DFT results

When the lanthanum nickel aluminum germanide LaNiAl4Ge2 (R-3m) is calculated with DFT-r2SCAN, the optical dielectric constant (real part, 633 nm) is 10 and the imaginary part of the relative permittivity at 633 nm is 21.